Simulation summary

[DFT-PBEsol] Ta₅VMo₄ [P4/mmm]: C33 = 374.8 GPa, C44 = 62.32 GPa, isotropic Poisson ratio (VRH) = 0.348, aggregate compressional wave velocity VP = 4.984 km/s, transverse sound velocity vt of the polycrystalline aggregate = 2.406 km/s, Debye temperature from elastic constants = 318.7 K